DFT results

Formula  Space group  Case  Theory  Remark  Result
CuAgNi$_{6}$  C2/m, #12  -  PBEsol  -  density of states within about 0.2 eV of the Fermi level 1.315 states/eV per atom; spin polarisation near the Fermi level -69.65 %; largest spin moment on one atom 0.545 μB
Co$_{2}$Ta$_{2}$SiGe  Pm, #6  -  r²SCAN  -  density of states within about 0.2 eV of the Fermi level 0.676 states/eV per atom
AlFeCu$_{2}$  Fm-3m, #225  -  TM  not the ground state  density of states within about 0.2 eV of the Fermi level 0.806 states/eV per atom; mean Fermi velocity 3.708 10⁵ m/s; spin polarisation near the Fermi level -63.07 %; largest spin moment on one atom 2.672 μB
Cr$_{2}$Mo$_{2}$C$_{3}$  C2/m, #12  uniaxial strain ∥ [010]: +1.5%, transverse dimensions constant  r²SCAN  -  density of states within about 0.2 eV of the Fermi level 0.678 states/eV per atom; energy relative to the unstrained cell 3.064 meV/atom; uniaxial stress, positive in tension 5.945 GPa
Rh$_{5}$HfY$_{4}$  P4/mmm, #123  +0.5% [001] uniaxial strain  HLE17  -  density of states within about 0.2 eV of the Fermi level 0.504 states/eV per atom
Mo$_{5}$W$_{4}$Nb  P4/mmm, #123  -  HSE06  doubtful  density of states within about 0.2 eV of the Fermi level 0.494 states/eV per atom
GaIr$_{2}$Ti  I4/mmm, #139  -1% [001] uniaxial strain  HSE06  -  density of states within about 0.2 eV of the Fermi level 0.190 states/eV per atom; mean Fermi velocity 9.083 10⁵ m/s; energy relative to the unstrained cell 1.300 meV/atom; uniaxial stress, positive in tension -2.885 GPa
CoRuV$_{6}$  Pm-3, #200  -0.5% [001] uniaxial strain  r²SCAN  -  density of states within about 0.2 eV of the Fermi level 0.771 states/eV per atom; energy relative to the unstrained cell 0.337 meV/atom; uniaxial stress, positive in tension -1.801 GPa
HfTaSnTe6  P3m1  +3% uniaxial strain along [1-100]  r2SCAN+D3(BJ)  -  density of states within about 0.2 eV of the Fermi level 0.419 states/eV per atom; energy relative to the unstrained cell 5.477 meV/atom; uniaxial stress, positive in tension 1.968 GPa
CoRu2Ag  P4/mmm  -  BLYP+SOC  -  density of states within about 0.2 eV of the Fermi level 1.306 states/eV per atom; largest spin moment on one atom 0.680 μB; largest orbital moment on one atom, in size 0.024 μB
InRh$_{2}$U$_{2}$  P4/mbm, #127  -  r²SCAN  -  density of states within about 0.2 eV of the Fermi level 1.256 states/eV per atom; spin polarisation near the Fermi level 50.82 %; largest spin moment on one atom 1.968 μB
Pb$_{2}$Pd$_{6}$Sc  P-62m, #189  -  PBEsol  -  density of states within about 0.2 eV of the Fermi level 0.319 states/eV per atom; shear modulus (Hill average) 36.45 GPa; Young's modulus (Hill average) 100.1 GPa; elastic constant C11 203.4 GPa; elastic constant C12 117.8 GPa; elastic constant C13 103.9 GPa
TiIrNi2Ge2  P4mm  -  LDA  -  density of states within about 0.2 eV of the Fermi level 1.062 states/eV per atom
MoNb  Pm-3m, #221  -  r²SCAN  -  density of states within about 0.2 eV of the Fermi level 0.551 states/eV per atom; mean Fermi velocity 8.779 10⁵ m/s; energy relative to the Imm2 structure -30.66 meV/atom
cubic SnNb$_{3}$  -  (110)-plane biaxial strain: -3%  optB86b-vdW  doubtful: the cells may differ in a second way, such as a distortion that only some of them made, so their differences needn't come from the stated change  density of states within about 0.2 eV of the Fermi level 1.179 states/eV per atom
NbMoVS$_{6}$  Cm, #8  -  LDA  -  density of states within about 0.2 eV of the Fermi level 0.428 states/eV per atom